{"formula": "InGaZnO4", "sg": "R3m", "case": "neutral O vacancy (next to 3 In and 1 Zn), 28-atom cell, from the pure elements", "xc": "PBEsol", "E_f [eV]": 4.19}
{"formula": "TaNbC2", "sg": "P-6m2", "case": "(11-20) surface, 7.4 Å film", "xc": "PBEsol", "mean NN distance [Å]": 2.072, "film thickness (nucleus to nucleus) [Å]": 5.977, "minimum distance between any two atoms [Å]": 2.013}